r2SCAN+rVV10 predicts that GaSb (space group R3̄m, rhombohedral) (remark: doubtful: it includes the strain energy of another functional's geometry) has an energy relative to the zinc blende structure of 83.87 meV/atom.